## α-MnMoO4-type chromium orthovanadate(001) [C2/m], top layer O (out of CrO), then V, from the bulk band edges
r2SCAN+U results
IP: 7.87 eV

## Cs5Nb2S4Cl9 [Immm], Se on Cl's site, site 8l at 0 0.25 0.13, in the growth that favours it most
r2SCAN+rVV10 with HSE06 band edges results
remark: further charges may be stable
formation energy E_f of the defect with charge 0 for a Fermi level at the top of the valence band: 0.90 eV
formation energy E_f of the defect with charge -1 for a Fermi level at the top of the valence band: 2.40 eV

## Cd2GeSiP4 [I-4], As_Si defect
DD-RSH-CAM results
(+/0) level relative to the valence band maximum: 1.53 eV
(+/0) level's depth below the conduction band minimum: 0.56 eV
(0/-) level relative to the valence band maximum: 1.68 eV
(0/-) level's depth below the conduction band minimum: 0.41 eV

## hafnium dioxide [Pca2_1], nearest-neighbor Zr_Hf–Sr_Hf pair
r2SCAN results
(0/2-) level relative to the valence band maximum: 0.37 eV

## ZB indium(III) phosphide, nearest-neighbor V_In–O_P pair
HSE06 results
remark: O_P–v_In(+2) can rearrange into a lower defect; O_P–v_In can rearrange into a lower defect; the host may rearrange around O_P–v_In(+2)
metastable (2+/+) level relative to the valence band maximum: 0.24 eV
metastable (2+/+) level's depth below the conduction band minimum: 1.11 eV

## MnSc2Se4 [Fd-3m], neutral Se vacancy, Se-rich
r2SCAN results
formation energy: 3.88 eV

## La2OSeF2 [R-3m], V_O defect
DD-RSH-CAM results
remark: further charges may be stable
(2+/+) level relative to the valence band maximum: 2.52 eV
(2+/+) level's depth below the conduction band minimum: 1.99 eV
(+/-) level relative to the valence band maximum: 3.59 eV
(+/-) level's depth below the conduction band minimum: 0.92 eV
(-/2-) level relative to the valence band maximum: 4.12 eV
(-/2-) level's depth below the conduction band minimum: 0.39 eV

## W6Fe7 [R-3m], (01-12) surface, ending in half a plane of Fe over W, Fe and W2Fe2
r2SCAN results
vacuum work function: 4.44 eV

## YBi(PO4)2 [I-4m2], Zr on Y's site, in the growth that favours it most
r2SCAN with HSE06 band edges results
formation energy E_f of the defect with charge +1 for a Fermi level at the top of the valence band: -2.37 eV
formation energy E_f of the defect with charge 0 for a Fermi level at the top of the valence band: 2.10 eV

## NixGe1−xO (x = 0.875) [Fm-3m], random alloy
r2SCAN+U results
average Ni–O nearest-neighbor distance: 2.12 Å
average Ge–O nearest-neighbor distance: 2.29 Å

## Zn3AuSr(101) [I4mm], top layer Sr, then Zn and Au
r2SCAN results
vacuum work function: 2.33 eV

## InPd5Se2 [I4/mmm]
r2SCAN+rVV10 results
layer strain upon isolation from the bulk: -0.5 %
layer-to-layer distance in the crystal: 9.14 Å
closest interlayer contact distance: 3.56 Å

## BaGeTeO6 [P-6c2], H_i defect, at the defect's most favorable μ limit
r2SCAN with HSE06 band edges results
remark: further charges may be stable
formation energy E_f of the defect with charge +1 for a Fermi level at the top of the valence band: -2.00 eV
formation energy E_f of the defect with charge 0 for a Fermi level at the top of the valence band: 2.10 eV
formation energy E_f of the defect with charge -1 for a Fermi level at the top of the valence band: 6.06 eV

## ZnCuRhNi [F-43m], V_Rh^0 defect, Rh-rich chemical potentials
r2SCAN results
formation energy before relaxation: 1.15 eV
change in net magnetic moment: -0.8 μ_B

## WSnCu6Se8 [F-43m], W_Sn defect
r2SCAN with HSE06 band edges results
remark: further charges may be stable
ZPL (h⁺ capture at q = +1): 0.54 eV
relaxation energy E_rel (hole capture, initial charge +1): 0.13 eV
average phonon energy for hole capture in charge state +1: 21 meV
S (Huang–Rhys, lower bound) for h⁺ capture at q = +1: 6.4
classical nonradiative hole-trapping barrier (defect charge +1 before capture): 0.32 eV
PL band maximum ħω_max for radiative capture of a VBM hole in charge state +1: 0.41 eV

## zinc blende gallium(III) arsenide [F-43m], nearest-neighbor V_Ga–B_Ga pair
HSE06 results
remark: B_Ga–v_Ga can rearrange into a lower defect; another spin is within 0.1 eV
total magnetisation (charge state 0): 3 μ_B

## ferroelectric LiTaO3 [R3c], W on Li's site
DD-RSH-CAM results
(5+/4+) level relative to the valence band maximum: 3.63 eV
(5+/4+) level's depth below the conduction band minimum: 3.06 eV
(4+/3+) level relative to the valence band maximum: 3.81 eV
(4+/3+) level's depth below the conduction band minimum: 2.87 eV
(3+/2+) level relative to the valence band maximum: 4.29 eV
(3+/2+) level's depth below the conduction band minimum: 2.39 eV

## Hg2MgS3 [Imm2], V_Mg defect, at the defect's most favorable μ limit
r2SCAN+rVV10 with HSE06 band edges results
formation energy E_f of the defect with charge +4 for a Fermi level at the top of the valence band: -0.73 eV
formation energy E_f of the defect with charge +3 for a Fermi level at the top of the valence band: 0.00 eV
formation energy E_f of the defect with charge +2 for a Fermi level at the top of the valence band: 0.15 eV
formation energy E_f of the defect with charge +1 for a Fermi level at the top of the valence band: 1.28 eV
formation energy E_f of the defect with charge 0 for a Fermi level at the top of the valence band: 1.72 eV
formation energy E_f of the defect with charge -1 for a Fermi level at the top of the valence band: 3.19 eV

## Hf2Al2Ca2O9 [Pbcn], Mg_Al defect
r2SCAN with HSE06 band edges results
ZPL of the conduction-band-to-defect transition (initial charge state 0): 5.30 eV
lattice relaxation energy for electron capture by the 0 charge state: 1.43 eV
mean phonon energy E_ph for capture of an electron by the 0 charge state: 60 meV
lower limit of the Huang-Rhys parameter for electron capture at q = 0: 23.8
classical barrier for nonradiative electron capture in the 0 charge state: 2.61 eV
emission peak energy for radiative electron capture in charge state 0: 3.87 eV

## Ga2TeS2(110) [I4_1md], top layer Ga, then half a plane of S and Te
r2SCAN+rVV10 results
surface energy: 0.66 J m⁻²

## zinc(II) oxide [F-43m], V_Zn defect, at the defect's most favorable μ limit
r2SCAN with HSE06 band edges results
energy of defect formation with the Fermi level at the gap centre: 4.14 eV

## brookite (titania), Ti-site vanadium
r2SCAN with HSE06 band edges results
(+/0) level relative to the valence band maximum: 2.41 eV
(+/0) level's depth below the conduction band minimum: 1.46 eV
(0/-) level relative to the valence band maximum: 2.92 eV
(0/-) level's depth below the conduction band minimum: 0.95 eV

## barium bismuthate(100) [Pm-3m], top layer BaO, then BiO2 and, on the other side, top layer BiO2, then BaO
r2SCAN results
mean surface excess energy per unit area: 0.74 J m⁻²
tensile surface stress averaged over both faces and all in-plane directions: 1.3 N/m

## BaPF7(001) [P-1], top layer half a plane of F, then F and F, from the bulk band edges
r2SCAN results
electron affinity (EA): 1.09 eV

## alpha-quartz SiO2 [P3221], Al on Si's site next to interstitial Cu
PBE0 results
remark: the host may rearrange around Al_Si–Cu_i(-2); the host may rearrange around Cu_i(-1)
complex binding energy (positive means attraction) for Al_Si^- + Cu_i^- -> (Al_Si-Cu_i)^2-: -0.41 eV

## 1T-zirconium(IV) sulfide, P_S defect
r2SCAN+rVV10 with HSE06 band edges results
(3+/-) level relative to the valence band maximum: 1.00 eV
(3+/-) level's depth below the conduction band minimum: 0.67 eV

## Al4Sb3As [P-43m], O_As defect
r2SCAN+rVV10 with HSE06 band edges results
remark: further charges may be stable
ZPL of the conduction-band-to-defect transition (initial charge state 0): 0.72 eV
lattice relaxation energy for electron capture by the 0 charge state: 0.60 eV
mean phonon energy E_ph for capture of an electron by the 0 charge state: 14 meV
lower limit of the Huang-Rhys parameter for electron capture at q = 0: 44.1
classical barrier for nonradiative electron capture in the 0 charge state: 0.01 eV

## cesium tungstate(101) [Pnma], top layer O, then O
r2SCAN results
surface relaxation Δz of the outer O atoms (relative to the slab center, outward positive): -0.31 Å

## monoclinic ZrO2 [P21/c], Ge on Zr's site next to La on Zr's site
PBE0 results
remark: the host may rearrange around Ge_Zr–La_Zr(+1)
(2+/+) level relative to the valence band maximum: 0.65 eV
(+/0) level relative to the valence band maximum: 0.68 eV

## bixbyite In2O3 [Ia-3], Zn on In's site next to interstitial F
PBE0 results
remark: Zn_In–F_i(+1) can rearrange into a lower defect; Zn_In–F_i(0) can rearrange into a lower defect; the host may rearrange around Zn_In–F_i(0); Zn_In–F_i can rearrange into a lower defect
(+/0) level relative to the valence band maximum: 0.74 eV

## ZnCd3Te4 [P-43m], H_i defect
r2SCAN+rVV10 with HSE06 band edges results
(+/-) level relative to the valence band maximum: 1.02 eV
(+/-) level's depth below the conduction band minimum: 0.69 eV

## paralaurionite (lead hydroxide chloride), C_O defect
r2SCAN+rVV10 with HSE06 band edges results
(+/0) level relative to the valence band maximum: 2.13 eV
(+/0) level's depth below the conduction band minimum: 1.66 eV
(0/-) level relative to the valence band maximum: 2.21 eV
(0/-) level's depth below the conduction band minimum: 1.57 eV
(-/2-) level relative to the valence band maximum: 2.49 eV
(-/2-) level's depth below the conduction band minimum: 1.29 eV